Compound; Symmetry; Case; Method; Remark; Total spin moment ms of the cell [μ_B]; Maximum site-projected spin moment [μ_B]
Sb3Te2S; P-3m1; neutral B interstitial, 48-atom cell; HSE06+D3(BJ); doubtful; 0.499; 0.037
NaScP2S6; Fdd2; Mg substituting for Sc, 1 in 4; PBEsol; -; 0.925; 0.054